Within r2SCAN, Al3 Ni5 (P3m1) (ferromagnetically ordered) is found to have a density of electronic states g(E) within roughly 0.4 eV on either side of the Fermi level of 0.802 states/eV per atom, a spin polarisation near the Fermi level of -44.79 % and a max. atomic spin moment ms of 0.904 μ_B.